DFT results

Formula, Space group, System, Method, Remark, Computed electronic band gap [eV], expt.
CaMgTl2BrCl5, P1, -, r2SCAN, doubtful, 4.24, -
ZrTeSe4, #12, -, rVV10, -, 0.45, -
15R-SiC, #160, (11-20) plane strained biaxially by +0.8%, DD-PBE0, -, 2.84, "unstrained SiC (15R, R3m): band gap = 3.02 eV (0 K, indirect)"
CaMg2AsP, #164, "(2,2) superlattice", HSE06, -, 2.00, -
ordered Si0.25Ge0.75O2, #3, -, DD-RSH-CAM, -, 6.40, -
HfSSe, P3m1, -1% biaxial strain in the (0001) plane, optB88-vdW, -, 0.20, -
RbBaHgSb, #216, -, MS2, -, 0.88, -
RbIn2TlSe4, P-6m2, -1% biaxial strain in the (10-10) plane, DSH+SOC, -, 1.26, -
MoCl6, #162, at p = 1 GPa, HSE06+D3, -, 1.86, -
Ta2O5, Cmmm, +5.4% shear strain between [100] and [010], r2SCAN, -, 2.80, unstrained Ta2O5 (phase not stated): band gap = 3.9 eV
AcGaF6, #166, at p = 16 GPa, r2SCAN50, -, 13.64, -
Heusler MnCo2Si, -, -, r2SCAN-L, -, 0.00, "band gap = 0 eV (full-Heusler, metallic, no gap)"
Ga3AlPAs3, #160, at p = 6 GPa, PBEsol, -, 1.17, -
Nb2ZrTiS4Se4, C2/m, -, optB88-vdW, -, 0.00, -
HgSnF6, #148, -, HSE06, -, 4.40, -
Ca3Se2Te, #164, -, HSE06, -, 2.36, -
SrNiSiN, #129, same cell size and shape as SrNiGeN, r2SCAN+rVV10, -, 0.00, -
Cs2AgRhF6, #225, -, rev-vdW-DF2, -, 1.26, -
Ta2V3Mo, #166, -, HSE12s, -, 0.00, -
PbS2, #140, -, r2SCAN+SOC, doubtful: the gap is so narrow that the bands may be crossed or inverted, 0.02, -
GdNi4In, #216, -, PBEsol, -, 0.00, -
HfZrTi2Ge2Si6, #5, -, GAM, -, 0.00, -
Nb2MoO8, #1, +2.4% biaxial (001) strain at constant perpendicular cell length, HSE06, -, 3.48, -
ordered Zn0.5Hg0.5Te, #156, (11-20) plane strained biaxially by +1.5%, M08-SO, -, 1.98, -
In2AlP2As, #156, (0001) plane strained biaxially by +1%, LDA, -, 0.70, -
TiV2Mo, #225, -, LDA, -, 0.00, -
Sc2O2S, #164, (0001) plane strained biaxially by +3%, HSE06, -, 3.39, -
TiRh2, #10, -, HISS, -, 0.00, -
NiAgO2, #10, -, LDA, -, 0.00, -
SrZrP2O8, #12, same cell size and shape as SrZrAs2O8, PBE0+SOC, -, 6.44, -
Ta2V2AlSn, #12, -, r2SCAN, -, 0.00, -
Ni2Ge, #194, (0001) plane strained biaxially by -1%, HSE06, -, 0.00, -